{"compound": "orthorhombic Y3TaO7(110) with a rhombohedral SrZrN2(10-14) overlayer", "method": "r2SCAN+rVV10", "interface dipole potential [eV]": -0.79}
{"compound": "hexagonal La3AuIn3Ge2", "space_group": "P-62m", "system": "Au-197 Mossbauer data", "method": "r2SCAN", "ΔEQ(Au) [mm/s]": -0.53, "EFG Vzz (Au) [×10²¹ V/m²]": -4.99, "asymmetry parameter of the electric field gradient at Au": 0.00}
{"compound": "trigonal BaCaAu2Ga2", "space_group": "P-3m1", "system": "Au-197 Mossbauer data", "method": "r2SCAN", "ΔEQ(Au) [mm/s]": 2.62, "EFG Vzz (Au) [×10²¹ V/m²]": 24.7, "asymmetry parameter of the electric field gradient at Au": 0.00}
{"compound": "SrCu2O4", "space_group": "I41/a", "system": "Fe on Cu's site, in equilibrium with the phases into which the crystal would decompose", "method": "r2SCAN with HSE06 band edges", "remark": "further charges may be stable", "ΔHf (EF = E_VBM + Eg/2) [eV]": 0.16}